Ta3Ti2C5 (space group R-3m) by SG4 (remark: doubtful: it includes the strain energy of another functional's geometry) → formation enthalpy -0.79 eV/atom
CaPtAs (space group P-6m2) by GGA-PBEsol → formation enthalpy -0.98 eV/atom
Au6CuAgSn6 (space group R3) by vdW-DF3-opt1 (remark: doubtful: it includes the strain energy of another functional's geometry) → formation enthalpy -0.07 eV/atom
Hf2TaSe3Te3 (space group Cm) by r2SCAN+D3(BJ) → formation enthalpy -1.02 eV/atom
LiAuHg4In2S8 (space group Pm) by MACE-MPA-0 (machine-learned potential) → formation enthalpy -0.38 eV/atom
Cu5NiSn2 (space group Pmm2) by r²SCAN → formation enthalpy 0.00 eV/atom
MgSc4Ag (space group P4/mmm) by r2SCAN-L (remark: doubtful: it includes the strain energy of another functional's geometry) → formation enthalpy -0.06 eV/atom
BaPtGaSnGe (space group Aem2) by HSE06 → formation enthalpy -0.73 eV/atom